Computed values

According to revPBE+D3(BJ), the (11-20) surface of MgCdSe2 in R3m (8.5 Å film) has an electron affinity of 3.85 eV.

At the HSE06 hybrid DFT level, a (110)-oriented surface of zinc-blende HgTe (14.1-Å-thick slab) shows an electron affinity of 4.58 eV. In experiments on HgTe (F-43m), the electron affinity is 5.5 eV.

According to HSE06@PBE, a (001) surface slab of LiF (thickness ≈ 10 Å, Na substituted for the outermost Li) has an electron affinity of 0.68 eV.

At the DFT (PBEsol) level, a (001)-oriented surface of ST12 Ge (5.3 Å slab, dangling bonds saturated with H) shows an electron affinity of 3.38 eV.

At the r2SCAN meta-GGA level, a (110) film of BN (about 8 Å thick) shows an electron affinity of 3.78 eV.

At the HSE06@PBE level, a neutral Se-on-Cd antisite (site 2 of 2) in a sheet of Cd2AsPSe6 (30-atom cell) (remark: doubtful) shows an electron affinity of 4.54 eV.

According to DFT (PBE), a (010)-oriented surface of alpha-SnS in Pnma (4.0-Å-thick slab) has an electron affinity of 3.81 eV. Experimentally, SnS (Pnma) has an electron affinity of 3.65 eV (single crystal, 300 K, XPS and IPES).

At the HSE06 hybrid DFT level, a (100)-oriented surface of TiSnO₄ in Cmmm (10.0-Å-thick slab) shows an electron affinity of 6.13 eV.